When MgScIrNi intermetallic [F4̄3m] is calculated with r2SCAN, the lowest zone-center optical phonon frequency (negative if imaginary) is 144.5 cm⁻¹, the electron-phonon coupling parameter is 0.088 and the electron mean free path λ (300 K) is 27.61 nm.
We ran r2SCAN on LaLuCu₂O₂Se₂ [P4mm] and found that its lowest zone-center optical phonon frequency (negative if imaginary) is 47.99 cm⁻¹.
We ran CHGNet 0.3.0 (machine-learned potential) on ordered Pd₄Te₀.₅S₀.₅ [P4̄] ((001)-plane biaxial strain: -1.6%) and found that its lowest zone-center optical phonon frequency (negative if imaginary) is 33.55 cm⁻¹.
We ran HSE06 on PdAuIn₂ intermetallic [P4/mmm] and found that its lowest zone-center optical phonon frequency (negative if imaginary) is 53.51 cm⁻¹.